DFT results

crystal & space group & system & functional & result \\
\hline
Cs2CrH5 & P4/mmm & - & r2SCAN+rVV10 & elongation ratio of the Wulff shape 1.14; ECS flatness 1; largest {hkl} Wulff area fraction 49 %; average surface energy γ$_{avg}$ of the Wulff particle 0.31 J/m2; E$_f$ of a 5 nm nanoparticle -0.187 eV/atom; sphericity Ψ of the equilibrium particle shape 0.915 \\
tetragonal barium tungsten oxide(112) slab & - & - & r2SCAN+rVV10 & surface energy per unit area 0.66 J/m2 \\
orthorhombic Mn$_2$NiS$_4$ & Imma, no. 74 & - & r2SCAN & ΔE$_f$ -0.79 eV/atom \\
triclinic Lu$_{11}$Y$_{12}$TaO$_{48}$(010) slab & P1, no. 1 & - & r2SCAN & surface energy per unit area 1.20 J/m2 \\
chalcopyrite-type zinc tin diphosphide & - & - & the study of doping limits (r2SCAN+rVV10, against HSE06's band edges) & n-type dopability limit below the conduction-band minimum (CBM) 0.29 eV; p-type pinning energy relative to the VBM -0.02 eV; minimum of the electron and hole doping limits -0.02 eV \\
monoclinic Cu$_{16}$Si$_8$PoSe$_{16}$S$_7$ & Pm, no. 6 & - & r2SCANh & average volume per atom 20.0 Å3/atom \\
β-distrontium silicate & P2$_1$/c, no. 14 & - & G0W0 with the Bethe-Salpeter equation (from r2SCAN) & calculated optical bandgap at the G0W0/BSE level 6.84 eV; lowest G₀W₀-BSE excitation energy at Q = 0 6.87 eV; calculated exciton binding energy included in the optical gap 0.66 eV \\
WMo2NiB3 & Cmcm & (113) surface, no spin & r2SCAN & workfunction 4.93 eV \\
chalcopyrite lithium indium ditelluride(110) slab & I$\bar{4}$2d, no. 122 & - & RPBE & RPBE ΔE$_{ads}$(*O) 1.16 eV; adsorption energy of CO calculated with the RPBE functional -0.20 eV; RPBE adsorption energy of O relative to that of CO 1.36 eV \\
trigonal Sn$_6$MgBa$_2$ & P$\bar{3}$m1, no. 164 & - & r2SCAN & calculated density 6.13 g/cc; energy relative to competing phases 35 meV atom⁻¹; atomization energy per atom 3.29 eV/atom; total DOS at the Fermi energy 0.40 per eV per atom \\
ZrRhSb & F-43m & - & r2SCAN, harmonic & minimum optical phonon frequency at q = 0 (r2SCAN, imaginary given as negative) 184 cm-1; maximum Γ-point phonon frequency ω$_{max}$ (r²SCAN, no non-analytic term correction) 207 cm-1; softest cell-doubling zone-boundary phonon in r2SCAN (imaginary frequencies given as negative) 104 cm-1; largest-magnitude imaginary frequency in the r2SCAN phonon spectrum (shown as negative, 0 if none) 0 cm-1; highest lattice vibrational frequency from the r2SCAN meta-GGA 246 cm-1; phonon DOS centroid (r2SCAN) 165 cm-1 \\
ecandrewsite (zinc metatitanate) & - & (11$\bar{2}$0) surface & r2SCAN+rVV10 & E$_{vac}$ − E$_{VBM}$ (semilocal DFT) 7.63 eV; electron affinity (semilocal DFT) 4.16 eV \\